When Ru1 Ti3 (No. 225) is calculated with r2SCAN-L (remark: doubtful: the cells may be in different spin or electronic states, so their differences needn't come from the stated change), the V/N is 15.5 Å³ per atom.
We ran DFT-PBEsol on As1 Ba1 Hg1 Rb1 (No. 216) and found that its formation energy is -0.57 eV per atom.
When Li3 Zn1 (No. 139) (in the ZnAl$_{3}$ lattice) is calculated with DFT-HSE06, the theoretical VBM–CBM gap is 0.00 eV.
We ran DFT-r2SCAN on Ga1 O6 Sb1 Te1 (No. 149) and found that its directionally averaged hole effective mass (harmonic mean) is 0.785 m₀.
We ran PET-MAD-S 1.6 (machine-learned potential) on delafossite PdCoO2 (R-3m) (-1.2% biaxial strain in the (0001) plane) and found that its energy relative to the unstrained structure is 4.303 meV atom⁻¹ and its average of the two in-plane principal stresses (tension taken as positive) is -5.640 GPa.
When orthorhombic perovskite yttrium indate (under +0.75% shear between [001] and [010]) is calculated with DFT-HSE06, the theoretical minimum direct band gap is 4.294 eV.
When Al1 Pd1 Rh1 Ta1 (No. 139) is calculated with HSEsol, the density of states N(E) averaged over approximately E$_{F}$ ± 0.4 eV is 0.290 states/eV per atom, the isotropic shear modulus μ (Hill approximation) is 119.4 GPa, the modulus of elasticity (Hill average) is 306.3 GPa, the maximum phonon frequency at Γ (simulation cell) is 366.1 cm⁻¹, the Poisson's ratio (Voigt–Reuss–Hill average) is 0.283 and the polycrystalline longitudinal elastic wave velocity v$_{l}$ is 5.698 km/s.
When Hg5Zn2Se7 (I-4m2) is calculated with r2SCANh, the theoretical minimum direct band gap is 0.317 eV.
When TiIrCo4 (F-43m) is calculated with DFT-r2SCAN (remark: doubtful), the formation energy is -0.27 eV per atom.
We ran GAM on Co1 Si2 Zr2 (No. 12) (-3% uniaxial strain parallel to [100]) and found that its density of states N(E) averaged over approximately E$_{F}$ ± 0.2 eV is 0.634 states/eV per atom, its energy relative to the unstrained structure is 12.34 meV atom⁻¹ and its axial stress under uniaxial loading (tensile positive) is -8.617 GPa.
We ran MACE-MPA-0 (machine-learned potential) on Ga1 Li2 O4 Sc1 (No. 82) (in the Li$_{2}$GaAlO$_{4}$ lattice) (remark: without LO-TO splitting) and found that its top zone-centre optical mode is 662 cm⁻¹.
We ran HSE06+BSE on zircon-type hafnium(IV) silicate and found that its exciton binding energy (lowest direct state) is 1.036 eV, its E$_{opt}$ (first bright exciton) is 6.588 eV and its refractive index at λ = 589 nm from the Bethe–Salpeter equation is 2.011.
When Cd1 Pb1 S1 Se1 (No. 187) is calculated with r2SCAN+rVV10, the V/N is 24.5 Å³ per atom.
We ran DFT-HSE06 on Ca2 In1 Pd1 (No. 123) (remark: doubtful: the k-mesh, or the interpolation on it, may be too coarse; without LO-TO splitting) and found that its top zone-centre optical mode is 195 cm⁻¹.
We ran HISS on NaAgAl2S4 (I-4) and found that its lowest q = 0 optical phonon frequency ν$_{opt}$ (minus sign if imaginary) is 65.07 cm⁻¹.
We ran MS2 on In2 S1 Sb1 (No. 123) (remark: doubtful) and found that its average band velocity magnitude at E$_{F}$ is 9.333 10⁵ m/s.
When In1 Lu1 Zn1 (No. 189) is calculated with DFT-r2SCAN, the isotropic shear modulus μ (Hill approximation) is 52.58 GPa, the modulus of elasticity (Hill average) is 128.9 GPa, the C11 is 149.4 GPa, the C12 is 39.48 GPa, the C13 is 52.62 GPa and the C33 is 118.3 GPa.
We ran r2SCAN+rVV10 on In4 Ni1 Pd1 (No. 123) and found that its theoretical VBM–CBM gap is 0.00 eV.
When Y2RuZn2 (I4/mmm) is calculated with DFT-r2SCAN, the formation energy is -0.33 eV per atom.
We ran rVV10 on SnGeO2 (P4/nmm) (+2% uniaxial strain along [100]) and found that its V/N is 16.8 Å³ per atom.
When CdHg2ZnTe4 (P-4m2) is calculated with evGW0@r2SCAN, the theoretical minimum direct band gap is 0.758 eV.
When Ag1 V1 Zr1 (No. 129) is calculated with PET-OMAD-S (machine-learned potential), the lowest q = 0 optical phonon frequency ν$_{opt}$ (minus sign if imaginary) is 64.61 cm⁻¹.
When Ag1 Nb1 Zn2 (No. 123) is calculated with WC, the density of states N(E) averaged over approximately E$_{F}$ ± 0.2 eV is 0.386 states/eV per atom and the average band velocity magnitude at E$_{F}$ is 6.077 10⁵ m/s.
When Te2Se (P63mc) is calculated with PET-OMat-S+D3(BJ) (machine-learned potential) (remark: without LO-TO splitting), the top zone-centre optical mode is 210 cm⁻¹.
We ran DFT-PBEsol on F6 Hg1 Mo1 (No. 166) (remark: doubtful: two programs disagree under PBEsol) and found that its theoretical VBM–CBM gap is 0.85 eV.
When Ir3 Mo1 (No. 194) (ε$_{biax}$ = +2.4% in the (11$\bar{2}$0) plane, all other strains zero) is calculated with PET-MAD-S 1.6 (machine-learned potential), the lowest q = 0 optical phonon frequency ν$_{opt}$ (minus sign if imaginary) is 81.94 cm⁻¹.
We ran r2SCAN+SOC on Cs3RbAu2P2 (Pm) (-1.5% biaxial strain in the (001) plane) and found that its energy relative to the unstrained structure is 0.870 meV atom⁻¹ and its average of the two in-plane principal stresses (tension taken as positive) is -0.276 GPa.
We ran DFT-HSE06 on Be1 Cd4 Te5 (No. 82) and found that its V/N is 32.2 Å³ per atom.
When Hf1 S4 Se2 Ti2 (No. 164) is calculated with r2SCAN+D3(BJ), the D$_{calc}$ is 4.884 g/cc, the mean nearest-neighbor separation is 2.487 Å, the a is 3.532 Å, the unit cell dimension c is 17.63 Å and the mean bond length between the Ti site and its 6 nearest neighbours is 2.496 Å.
We ran rVV10 on Ge1 S2 Sb2 Te2 (No. 160) (under +1.2% shear between [11$\bar{2}$0] and [0001]) (remark: without LO-TO splitting) and found that its top zone-centre optical mode is 232 cm⁻¹.
When Ge9 Si7 (No. 156) is calculated with PET-OMat-S (machine-learned potential) (remark: without LO-TO splitting), the top zone-centre optical mode is 466 cm⁻¹.
When CuIn3As2S2 (P-4m2) is calculated with DFT-PBEsol, the isotropic shear modulus μ (Hill approximation) is 24.89 GPa, the modulus of elasticity (Hill average) is 66.06 GPa, the C11 is 109.0 GPa, the C12 is 32.95 GPa, the C13 is 52.75 GPa and the C33 is 79.94 GPa.